Computed values

- Cl5 F1 O2 W2 (space group C2/m): DFT-HSE06 (remark: doubtful: it includes the strain energy of another functional's geometry) mixing energy relative to WOF$_3$ and WOCl$_3$ in the Cmcm structure -60.41 meV atom⁻¹